We ran PBE on trigonal ordered Ge0.625Si0.375 (P3m1, trigonal) (at 2 GPa) (remark: without LO-TO splitting) and found that its highest Γ-point phonon frequency is 471 cm⁻¹.

When VMoN2 (P-6m2) (+2% biaxial strain in the (0001) plane) is calculated with MACE-MPA-0 (machine-learned potential) (remark: without LO-TO splitting), the highest Γ-point phonon frequency is 544 cm⁻¹.

When CaCl2-type calcium bromide (Pnnm, orthorhombic) (+2.4% biaxial strain in the (100) plane) is calculated with MACE-MPA-0 (machine-learned potential) (remark: without LO-TO splitting), the highest Γ-point phonon frequency is 189 cm⁻¹.

When trigonal Al3SbAs2 (P3m1, trigonal) (+2.25% shear strain between [11-20] and [1-100]) is calculated with PET-OMat-S (machine-learned potential) (remark: without LO-TO splitting), the highest Γ-point phonon frequency is 355 cm⁻¹.

We ran PET-OMAD-S (machine-learned potential) on InGaSb2 (P3m1) (remark: without LO-TO splitting) and found that its highest Γ-point phonon frequency is 208 cm⁻¹.

We ran PET-OMat-S (machine-learned potential) on MoFeGa (I4mm) (remark: without LO-TO splitting) and found that its highest Γ-point phonon frequency is 256 cm⁻¹.

When orthorhombic Mg2InN (Cmcm, orthorhombic) is calculated with PET-MAD-S 1.6 (machine-learned potential) (remark: without LO-TO splitting), the highest Γ-point phonon frequency is 572 cm⁻¹.

When rock-salt CaTe (Fm-3m) is calculated with PBE (remark: without LO-TO splitting), the highest Γ-point phonon frequency is 150 cm⁻¹.